Computed values

At the transition-state theory on optB88-vdW//r²SCAN+rVV10 level, the reaction O-H* + HfCp(OMe)3 → O-Hf(C5H5)(OMe)2* + MeOH (HfCp(OMe)3 = (cyclopentadienyl)trimethoxohafnium) at a full inhibitor layer of aniline (bound by aniline + OH* → C6H6N* + H2O; 4.2 per nm²) on a-HfO<sub>2</sub> slab with 6.7 surface OH per nm² (1.19 nm² cell, gas at 10 Pa) (remark: not checked against measurements; a surface atom is drawn up, over an unknown barrier; an unconfirmed saddle; one patch of a glass that a learned potential made; with estimated vibrations) shows a log10 of the net rate per site in s⁻¹, ignoring competing reactions (150 °C) of -21.8, a log10 of the net rate per site in s⁻¹, ignoring competing reactions (250 °C) of -19.0 and a log10 of the net rate per site in s⁻¹, ignoring competing reactions (350 °C) of -17.1.